## gas-phase dissociative ionization e⁻ + SiHMeCl → SiMeCl⁺ + H + 2 e⁻
PBE0-D3(BJ)//ωB97X-D3(BJ) results
remark: not checked against measurements
0 K thermochemical threshold energy: 10.91 eV

## gas-phase DI process e⁻ + Si2H3 → 2e⁻ + SiH2⁺ + SiH, parent molecule: disilenyl radical
r2SCAN-D4//ωB97X-D3(BJ) results
remark: not checked against measurements
0 K thermochemical threshold energy: 11.66 eV

## dissociative electron attachment to gas-phase NbF2Cl3 yielding NbF2Cl2⁻ + Cl
ωB97M-V//ωB97X-D3(BJ) results
remark: not checked against measurements; a ground state's spin is unsure
0 K thermochemical threshold energy: 1.11 eV

## gas-phase ion-pair formation e⁻ + In(Me-amd) → In⁺ + Me-amd⁻ + e⁻, Me-amd: N,N'-dimethylacetamidinato
r2SCAN-D4//ωB97X-D3(BJ) results
remark: not checked against measurements
0 K thermochemical threshold energy: 7.46 eV

## the gas-phase ion-pair formation e⁻ + S(OMe)2 → S(OMe)⁻ + OCH3⁺ (rearranged) + e⁻
B2GP-PLYP-D3(BJ)//ωB97X-D3(BJ) results
remark: not checked against measurements
0 K thermochemical threshold energy: 8.24 eV

## polar dissociation of an isolated Ti(O)H2 molecule to Ti(O)H⁺ and H⁻ by electron impact
r2SCAN-D4//ωB97X-D3(BJ) results
remark: not checked against measurements
0 K thermochemical threshold energy: 9.63 eV

## gas-phase dissociative electron attachment e⁻ + Si(NEtMe)(OMe)3 → Si(NEtMe)(OMe)2 + OCH3⁻
B2GP-PLYP-D3(BJ)//ωB97X-D3(BJ) results
remark: not checked against measurements
0 K thermochemical threshold energy: 3.75 eV

## polar dissociation of an isolated IrH2Cl molecule to IrHCl⁺ and H⁻ by electron impact
CCSD(T)//ωB97X-D3(BJ) results
remark: not checked against measurements
0 K thermochemical threshold energy: 11.47 eV

## gas-phase dissociative ionization e⁻ + SiH(NHtBu) → Si(NHtBu)⁺ + H + 2 e⁻
CCSD(T)//ωB97X-D3(BJ) results
remark: not checked against measurements
0 K thermochemical threshold energy: 9.50 eV

## dissociative electron attachment to gas-phase SiFClI2 yielding SiFI2⁻ + Cl
PBE0-D3(BJ)//ωB97X-D3(BJ) results
remark: not checked against measurements
0 K thermochemical threshold energy: 1.43 eV

## gas-phase dissociative ionization e⁻ + Ru(C4H6)(CO)3 → Ru(CO)3⁺ + 1,3-C4H6 + 2 e⁻, ligand: butadiene
PBE0-D3(BJ)//ωB97X-D3(BJ) results
remark: not checked against measurements
0 K thermochemical threshold energy: 10.22 eV

## the gas-phase dissociative electron attachment e⁻ + Zr(NHMe)(OMe)3 → Zr(NHMe)(OMe)2 + OCH3⁻
r2SCAN-D4//ωB97X-D3(BJ) results
remark: not checked against measurements
0 K thermochemical threshold energy: 3.20 eV

## reaction Nb(O)H(g) + e⁻ → NbH⁺(g) + O(g) + 2e⁻
ωB97M-V//ωB97X-D3(BJ) results
remark: not checked against measurements; unsure, as CCSD(T) disagrees
0 K thermochemical threshold energy: 14.41 eV

## the gas-phase dissociative ionization e⁻ + SiMe2(OiPr) → SiMe(OiPr) + CH3⁺ + 2 e⁻
B2GP-PLYP-D3(BJ)//ωB97X-D3(BJ) results
remark: not checked against measurements
0 K thermochemical threshold energy: 11.95 eV

## reaction GeCl4(g) + e⁻ → GeCl3⁺(g) + Cl(g) + 2e⁻
CCSD(T)//ωB97X-D3(BJ) results
remark: not checked against measurements
0 K thermochemical threshold energy: 12.27 eV

## gas-phase dissociative ionization e⁻ + ScMe3 → ScMe2⁺ + CH3 + 2 e⁻
CCSD(T)//ωB97X-D3(BJ) results
remark: not checked against measurements
0 K thermochemical threshold energy: 9.11 eV